## IrCu5 (C2/m)
DFT (r2SCAN) results
C11: 222 GPa
C12: 177 GPa
C13: 150 GPa
C22: 284 GPa
C23: 118 GPa
C33: 306 GPa

## C₈H₆Br₂HgN₄ (P2₁/c, #14)
r2SCAN+rVV10 results
C44: 8.8 GPa
C55: 8.3 GPa
C66: 1.7 GPa
C15: -0.7 GPa
C25: 1.7 GPa
C35: 1.9 GPa

## C₁₆H₁₆O₃ (P1̄, #2)
r2SCAN+rVV10 results
C44: 10.0 GPa
C55: 2.9 GPa
C66: 5.2 GPa
C14: -1.1 GPa
C15: 1.2 GPa
C16: -0.7 GPa

## AlGe (Imm2, #44)
DFT (r2SCAN) results
C11: 117 GPa
C12: 22.7 GPa
C13: 18.9 GPa
C22: 143 GPa
C23: 63.7 GPa
C33: 150 GPa

## C₆H₁₆N₂O₆P₂Pb (C2/c, #15)
r2SCAN+rVV10 results
C44: 9.3 GPa
C55: 13.9 GPa
C66: 5.4 GPa
C15: -13.6 GPa
C25: -2.4 GPa
C35: -2.1 GPa

## SrRuO4 (I41/a)
DFT (r2SCAN) results
C11: 120 GPa
C12: 65.7 GPa
C13: 47.8 GPa
C33: 103 GPa
C44: 23.6 GPa
C66: 40.8 GPa

## NbSeBr₃ (P2/c, #13)
r2SCAN+rVV10 results
C11: 30.1 GPa
C12: 5.5 GPa
C13: 7.7 GPa
C22: 32.2 GPa
C23: 7.0 GPa
C33: 62.9 GPa

## Mo₈Zr₃Sc (R3m, #160)
DFT (r2SCAN) results
C11: 277 GPa
C12: 149 GPa
C13: 145 GPa
C33: 280 GPa
C44: 58.7 GPa
C14: -6.3 GPa

## TiNi4Ir (C2/m)
DFT (r2SCAN) results
C46: -43.0 GPa

## SnMg₄N₄ (P1̄, #2)
DFT (r2SCAN) results
C24: 2.8 GPa
C25: -1.5 GPa
C26: -15.6 GPa
C34: 4.1 GPa
C35: -3.2 GPa
C36: 21.4 GPa

## mercury(II) iodide nitrate (Pnma, #62)
r2SCAN+rVV10 results
C11: 26.7 GPa
C12: 9.9 GPa
C13: 15.7 GPa
C22: 28.5 GPa
C23: 10.1 GPa
C33: 17.6 GPa

## Ni₄SrGeP₂ (P4/mmm, #123)
DFT (r2SCAN) results
C11: 172 GPa
C12: 73.2 GPa
C13: 86.1 GPa
C33: 118 GPa
C44: 41.9 GPa
C66: 14.0 GPa